crystal  system  functional  remark  result
SiH3 adsorbed on Si-terminated CoSi2(111) precovered with 2.7 Me-amd per nm²  1.49 nm² cell, Me-amd: N,N'-dimethylacetamidinate  rev-vdW-DF2  this method missed its lab check on clean surfaces; the layer has a lower arrangement that the search missed  formation energy referenced to gas-phase SiH4 and H2 -1.09 eV
Al(CH3CH(CH2)CH3)(EtCp) adsorbed on Al-terminated NiAl(100)  -  optB88-vdW//rev-vdW-DF2  the same calculation in rev-vdW-DF2 missed its lab check; an adsorbate's ring lies on the surface, and has nearly left its metal; some starts fell apart, so it may be short-lived  E_f [reference phases: Al(s), CH4(g), H2(g)] 6.75 eV
SiHI2 on Si-terminated tetragonal WSi2(112) with 4.8 CH3 nm⁻² preadsorbed  1.24 nm² of surface per periodic cell  optB88-vdW//rev-vdW-DF2  the same calculation in rev-vdW-DF2 missed its lab check on clean surfaces; the surface itself rearranges; the layer rearranges into a higher form than its reference, and a lower one may exist  energy of formation from HI(g), SiH4(g) and H2(g) -1.67 eV
adsorbed Al(CH3)2 on Al-terminated RuAl(100) carrying 14.9 pre-adsorbed F per nm²  1.07 nm² of surface per periodic cell  rev-vdW-DF2  this method missed its lab check on clean surfaces; the surface itself rearranges  E_f [reference phases: Al(s), CH4(g), H2(g)] -1.03 eV
interstitial Si near the interface of SiO2 on Si(001) (model 3)  0.2 Å into the amorphous SiO2 from interface 1, bonded to 2 O + 2 Si at charge +2, bonded to 1 O + 2 Si at charge 0, Fermi level at the VBM of Si, against Si  r2SCAN  one site in one model; not checked against measurements  defect formation energy in charge state +2 3.25 eV; defect formation energy in charge state 0 2.30 eV
H_i in a-Ga-Sn-Zn-O (Ga:Sn:Zn = 1:2:4)  averaged across sites, E_F at the CBM, relative to half the H2 energy  r2SCAN  a learned potential made the glass; not checked against measurements  formation energy in charge state +1 -0.94 eV; formation energy in charge state -1 0.21 eV; E_form at charge -1 (only hydride sites included at charge -1) 1.19 eV
BH2 on Rh(100)  -  r²SCAN+rVV10//rev-vdW-DF2  the same calculation in rev-vdW-DF2 missed its lab check  formation energy referenced to gas-phase BH3 and H2 -3.18 eV
O vacancy near the interface of SiO2 with the polar basal-plane faces of 4H-SiC, model 3  3.8 Å into the amorphous SiO2 from interface 1, the Si face, (0001), of 4H-SiC against SiO2, at a site bonded to 2 Si, Fermi level at the VBM of 4H-SiC, against O2 molecules  r2SCAN  one site in one model; not checked against measurements  defect formation energy in charge state 0 5.74 eV